First-principles data

Formula  Case  Functional  Remark  Result
AlCl3 adsorbate on Ir(111)  -  rev-vdW-DF2  -  shortest bond from adsorbate Al to surface Ir 2.45 Å; shortest bond from adsorbate Cl to surface Ir 2.47 Å; longest Al-Cl bond length within the adsorbate 2.27 Å
Al(C2H5)2(acac) on IrAl(110) terminated by both Al and Ir  acac: acetylacetonate  rev-vdW-DF2  a bond is so stretched that an adsorbate may be little more than its pieces  shortest bond from adsorbate Al to surface Ir 2.55 Å; shortest bond from adsorbate Al to surface Al 2.76 Å; shortest bond from adsorbate C to surface Ir 2.18 Å; shortest bond from adsorbate C to surface Al 2.39 Å; shortest bond from adsorbate H to surface Al 1.96 Å; shortest bond from adsorbate O to surface Al 1.85 Å